| Compound | Symmetry | Theory | Result |
|---|---|---|---|
| LaTeF | P-6m2, no. 187 | PET-MAD-S 1.6 (machine-learned potential) | GH 37.54 GPa; polycrystalline Young's modulus (Hill) 96.10 GPa; E − E(P63/mmc) -3.37 meV atom⁻¹; Poisson's ratio (Hill) 0.280; longitudinal acoustic velocity (polycrystalline average) 4.344 km/s; transverse acoustic velocity vT in polycrystalline form 2.402 km/s |
| BiSb7 | R3m, no. 160 | DFT-LDA | GH 26.96 GPa; polycrystalline Young's modulus (Hill) 67.05 GPa; highest phonon frequency at q = 0 for the cell used in the calculation 151.1 cm⁻¹; mixing enthalpy (reference states: Bi and Sb, both in space group R-3m) 3.609 meV atom⁻¹; Poisson's ratio (Hill) 0.243; longitudinal acoustic velocity (polycrystalline average) 3.316 km/s |
| GaAlB2N4 | Pm | PET-OMat-S (machine-learned potential) | GH 171.8 GPa; polycrystalline Young's modulus (Hill) 417.2 GPa; Poisson's ratio (Hill) 0.215; empirical Vickers hardness estimate 25.93 GPa; longitudinal acoustic velocity (polycrystalline average) 10.46 km/s; transverse acoustic velocity vT in polycrystalline form 6.304 km/s |
| Be2HgZn3Te6 | P3m1, no. 156 | MACE-MPA-0 (machine-learned potential) | GH 21.36 GPa; polycrystalline Young's modulus (Hill) 56.19 GPa; elastic stiffness constant C11 79.12 GPa; elastic stiffness constant C12 37.72 GPa; elastic stiffness constant C13 30.50 GPa; elastic stiffness constant C33 100.9 GPa |
| Ba2ZrSnO6 | P4/mmm, no. 123 | MACE-MPA-0 (machine-learned potential) | GH 82.25 GPa; polycrystalline Young's modulus (Hill) 206.5 GPa; elastic stiffness constant C11 259.4 GPa; elastic stiffness constant C12 78.09 GPa; elastic stiffness constant C13 80.83 GPa; elastic stiffness constant C33 267.4 GPa |
| LiScAgAl | F-43m, no. 216 | GGA-PBEsol | GH 53.27 GPa; polycrystalline Young's modulus (Hill) 131.4 GPa; elastic stiffness constant C11 120.8 GPa; elastic stiffness constant C12 62.75 GPa; elastic stiffness constant C44 79.88 GPa; Poisson's ratio (Hill) 0.233 |
| delafossite ScCuO2 | R-3m, no. 166 | PET-OMAD-S (machine-learned potential) | GH 32.51 GPa; polycrystalline Young's modulus (Hill) 90.64 GPa; elastic stiffness constant C11 202.5 GPa; elastic stiffness constant C12 77.55 GPa; elastic stiffness constant C13 102.9 GPa; elastic stiffness constant C33 378.8 GPa |
| TiRu2Sb | P4/mmm, no. 123 | PET-MAD-S 1.6 (machine-learned potential) | GH 74.71 GPa; polycrystalline Young's modulus (Hill) 195.9 GPa; elastic stiffness constant C11 249.9 GPa; elastic stiffness constant C12 118.9 GPa; elastic stiffness constant C13 137.7 GPa; elastic stiffness constant C33 273.7 GPa |
| Ba2AgP | R-3m, no. 166 | PET-OMAD-S (machine-learned potential) | GH 11.79 GPa; polycrystalline Young's modulus (Hill) 30.25 GPa; elastic stiffness constant C11 39.20 GPa; elastic stiffness constant C12 12.03 GPa; elastic stiffness constant C13 18.52 GPa; elastic stiffness constant C33 32.29 GPa |
| PdAg7 | Fm-3m, no. 225 | MACE-MPA-0 (machine-learned potential) | GH 31.00 GPa; polycrystalline Young's modulus (Hill) 83.62 GPa; elastic stiffness constant C11 114.5 GPa; elastic stiffness constant C12 81.03 GPa; elastic stiffness constant C44 46.84 GPa; Poisson's ratio (Hill) 0.349 |
| Cs2PdH6 | Fm-3m, no. 225 | MACE-MPA-0 (machine-learned potential) | GH 9.26 GPa; polycrystalline Young's modulus (Hill) 24.15 GPa; elastic stiffness constant C11 32.39 GPa; elastic stiffness constant C12 14.70 GPa; elastic stiffness constant C44 9.54 GPa; Poisson's ratio (Hill) 0.305 |
| ScCuSe2 | C2/m, no. 12 | PET-OMAD-S (machine-learned potential) | GH 30.94 GPa; polycrystalline Young's modulus (Hill) 79.24 GPa; Poisson's ratio (Hill) 0.281; longitudinal acoustic velocity (polycrystalline average) 4.279 km/s; transverse acoustic velocity vT in polycrystalline form 2.362 km/s; Debye temperature from elastic constants 288.9 K |
| Ga2Al2N3P | Cmm2, no. 35 | GGA-PBEsol | GH 82.64 GPa; polycrystalline Young's modulus (Hill) 209.6 GPa; Poisson's ratio (Hill) 0.268; empirical Vickers hardness estimate 12.48 GPa; longitudinal acoustic velocity (polycrystalline average) 7.819 km/s |
| ZnPbP2 | I-42d | GGA-PBEsol | GH 33.68 GPa; polycrystalline Young's modulus (Hill) 86.02 GPa; elastic stiffness constant C11 92.51 GPa; elastic stiffness constant C12 50.05 GPa; elastic stiffness constant C13 49.26 GPa; elastic stiffness constant C33 95.96 GPa |
| MgCdHgSe3 | P3m1, no. 156 | GGA-PBEsol | GH 14.73 GPa; polycrystalline Young's modulus (Hill) 40.25 GPa; elastic stiffness constant C11 75.98 GPa; elastic stiffness constant C12 41.25 GPa; elastic stiffness constant C13 35.09 GPa |
| W4Rh | I4/mmm, no. 139 | MACE-MPA-0 (machine-learned potential) | GH 79.71 GPa; polycrystalline Young's modulus (Hill) 217.9 GPa; elastic stiffness constant C11 333.1 GPa; elastic stiffness constant C12 258.9 GPa; elastic stiffness constant C13 223.3 GPa; elastic stiffness constant C33 379.2 GPa |